Calculations on vacancy-compensated Pb-doped Pca2₁ HfO₂, Pb on 9.38% of cation sites and vacancies on 4.69% of O sites (stress-free, one quasi-random Hf29Pb3O61 cell, lowest unconstrained path found for polarization reversal in 32 formula units) with r2SCAN+rVV10 yield a VTS per cation of 33.46 Å³ and a calculated electronic band gap (at the transition state) of 3.17 eV.

Calculations on Sc on Si's site in β-Si3N4 (space group P63/m) with HSE (remark: not checked against measurements) yield a zero-phonon line energy E_ZPL for capture of an electron by the defect with charge 0 of 5.18 eV, a relaxation energy E_rel (electron capture, initial charge 0) of 0.82 eV, a mean phonon energy ħω for electron capture at q = 0 of 89 meV, a Huang–Rhys factor (lower bound) for electron capture in the 0 charge state of 9.3, a classical activation energy for non-radiative electron capture by a centre of charge 0 of 5.77 eV and an emission peak energy for radiative electron capture in charge state 0 of 4.36 eV.

With harmonic transition-state theory on RPBE//rev-vdW-DF2, we obtain for the reaction Ni(CH2CHCH2)(Cp)* → Ni(Cp)* + CH2CHCH2* on Ni-terminated δ-Ni2Si(100) (axes b < a < c) (remark: the saddle is mainly another motion than the bond's breaking) a log10 of the forward rate coefficient in s⁻¹ at 200 °C of 11.4, a log10 of the forward rate coefficient in s⁻¹ at 300 °C of 11.7, a log10 of the forward rate coefficient in s⁻¹ at 400 °C of 11.9, a lg(k_rev/s⁻¹) at 300 °C, site-normalised, unit coverages of 5.3 and a log10 of the reactive sticking coefficient at 300 °C of 0.0.

With r²SCAN, we obtain for a Ga atom (bonded to 4 O; 2.56 Å from the defect) at interstitial H (charge +1; as a hydroxyl; nearest metals Ga at 2.3 Å, Zn at 2.4 Å, Zn at 2.5 Å, Ga at 2.6 Å and Zn at 3.2 Å) in amorphous InGaZnO₄ quenched at 3 K/ps (remark: not checked against measurements; a learned potential made the glass; without the cell's charged background, about 0.2 eV higher per unit of positive charge; with the core hole its sign may differ) an initial-state Ga 1s core-level shift (CLS) from the mean Ga binding energy in the defect-free film of 0.21 eV and an initial-state gallium 1s core-electron binding energy minus that of the same atom without the defect of 0.07 eV.

With PBE0-D3(BJ)//ωB97X-D3(BJ) (ωB97X-V for some structures), we obtain for the prereaction complex for gas-phase formation of RuH(C₆H₆)(NH₂) from Ru(C₆H₆) and NH₃ by oxidative addition (OA) (triplet) (remark: not checked against measurements) a relative enthalpy ΔH at 298 K (isolated reactants taken as zero) of -95.1 kJ/mol.

Calculations on dissociation of cyclo[CH₂CH₂CH₂CH₂CH₂CH₂CHCH]* into cyclo[CH₂CH₂CH₂CHCH₂CH₂CHCH]* and H* on the Al-terminated (001) slab of θ-CuAl₂ with optB88-vdW//rev-vdW-DF2 (remark: the same calculation in rev-vdW-DF2 missed its lab check) yield a forward barrier Ea,fwd, referenced to the adsorbed reactant of 1.94 eV and a TS energy vs. gas-phase reactant of 0.65 eV.

Calculations on a Zn atom (bonded to 4 O at 1.98 to 2.03 Å) in amorphous In-Ga-Zn oxide (In:Ga:Zn = 1:2:1) (defect-free, quenched sample 3) with r2SCAN with semicore states (remark: such values missed their lab check; a learned potential made the glass) yield a ⁶⁷Zn C_Q of 27.4 MHz.

With CCSD(T)//ωB97X-D3(BJ), we obtain for dissociative ionization of gaseous Ir(CO)(NO) by electron impact to give Ir(NO) + CO⁺ + 2 e⁻ (remark: not checked against measurements; some of this molecule's thresholds have a large triples correction) a thermochemical reaction threshold ΔE(0 K) of 16.40 eV.

With r²SCAN, we obtain for Nb3Si2 (space group P4/mbm) (r2SCAN structure) a ⟨vF⟩ of 4.35 ×10⁵ m/s.

With r2SCAN on r2SCAN+rVV10 geometries, we obtain for 2H-WS₂ (P63/mmc) doped on the W site to V/(V + W) = 12.5% (2.3×10²¹ cm⁻³) (bulk layered crystal, periodic array of neutral dopants, at the undoped r2SCAN+rVV10 lattice) (remark: not checked against measurements) a SOC-induced change in E_VBM − EF (undoped host, rigid-band approximation, same hole concentration) of -0.058 eV.

Calculations on cluster of 5 Ti atoms on Ir(111) (lowest form found, unreacted with the surface) with r2SCAN+rVV10 (remark: this method missed its lab check) yield an average adatom–adatom binding energy per atom of the cluster, isolated-adatom reference (positive = attractive) of -0.49 eV, an energy to remove one atom from the cluster as an isolated adatom of -0.79 eV, a per-atom energy with the bulk metal as zero of -1.07 eV, a per-atom atomization energy of the supported cluster, to free atoms and the bare surface of 5.94 eV and an E_frag (3 + 2 atoms, fragments adsorbed) of -1.02 eV.

Calculations on the reaction O-H* + WF6 → O-WF5* + HF at a full inhibitor layer of aniline (bound by aniline + OH* → C6H6N* + H2O; 4.5 per nm²) on amorphous Al₂O₃ with 7.2 OH per 100 Å² of surface (1.11 nm² cell, gas at 10 Pa) with transition-state theory on rev-vdW-DF2//r2SCAN+rVV10 (remark: not checked against measurements; a higher saddle may lie on the way; an unconfirmed saddle; one patch of a glass that a learned potential made; the slab has a lower form; with estimated vibrations) yield a log10 of the net turnover frequency in s⁻¹ at 250 °C, neglecting competing reactions of -25.2, a log10 of the net turnover frequency in s⁻¹ at 400 °C, neglecting competing reactions of -19.7 and a log10 of the net turnover frequency in s⁻¹ at 550 °C, neglecting competing reactions of -16.2.

Calculations on the reaction Rh(cod)Cp(g) + 35/2 H2(g) → Rh(s) + 13 CH4(g) (cod: 1,5-cyclooctadiene) with RPBE//rev-vdW-DF2 (remark: this method missed its lab check, putting depositions too far uphill) yield an electronic energy of reaction of -15.84 eV, a reaction free energy at 200 °C with each gas at 1 bar of -11.15 eV, a reaction free energy at 300 °C with each gas at 1 bar of -10.70 eV and a reaction free energy at 400 °C with each gas at 1 bar of -10.18 eV.

With PBEsol + defect scattering theory, we obtain for the point defect Vac_Si in Ru₂Si (space group Pnma, orthorhombic) (remark: not checked against measurements) an orientationally averaged specific residual resistivity (dilute limit) of 34.0 μΩ cm per at.%.

Calculations on O_N at the 180° domain wall parallel to (213̄0) in hexagonal wurtzite AlN (an IDB* with a kink every 2½ cells, whose step moves those kinks, at +4% biaxial strain across the polar axis, charge +1, one defect per 83 Å² of wall) with r2SCAN+rVV10 (remark: not checked against measurements; uncorrected for its images' field, which can attract the wall) yield a defect–domain-wall binding energy (positive = attractive) of 0.101 eV and a defect energy offset between the two domains, magnitude of 0.000 eV.

With PBE0-D3(BJ)//ωB97X-D3(BJ), we obtain for the electron-induced heterolysis SiCl(NCO) → SiCl⁺ + NCO⁻ in the gas phase (remark: not checked against measurements) a thermochemical reaction threshold ΔE(0 K) of 8.70 eV.